Computed values

Calculations on trigonal Y3Sc2GaN6 (P3m1) (-1.6% biaxial strain parallel to (11-20)) with MACE-MPA-0 (machine-learned potential) yield a V/N of 13 A^3/atom.
Calculations on rhombohedral BiTe3 (R3m) with GFN1-xTB (tight binding) yield a V/N of 28 A^3/atom.
Calculations on SnW3Se6Te2 (Pm) with DFT-PBE (remark: doubtful: it includes the strain energy of another functional's geometry) yield a formation energy of -0.1 eV per atom.
With DFT-PBEsol, we obtain for monoclinic La5N4Sb (C2/m) a shortest N–X distance (X in the first shell) of 2.390 angstrom and a maximum distance from N to its first-shell neighbors of 2.732 angstrom.
Calculations on 27R-SiC (R3m) (+2% biaxial strain in the (0001) plane) with LAK yield a CBM effective mass of 0.40 mₑ. In experiments on unstrained SiC (alpha, wurtzite, P63mc), the electron mass is 0.6 m_e (300 K).
With DFT-PBEsol, we obtain for orthorhombic SrLa (Cmmm) (fixed SrEu cell) a ⟨dNN⟩ of 3.876 angstrom and an average distance from the La site to its 8 nearest neighbors of 3.880 angstrom.
With DFT-PBEsol, we obtain for tetragonal InTe (I4/mcm) a Hill-averaged shear modulus GH of 16.85 GPa, a VRH Young's modulus of 41.62 GPa, a C11 of 40.27 GPa, a C12 of 11.62 GPa, a C13 of 19.89 GPa and a C33 of 62.00 GPa.
Calculations on monoclinic ordered MoS0.5SeTe0.5 (Pm) (-3% [010] uniaxial strain) with rev-vdW-DF2 yield a V/N of 21 A^3/atom.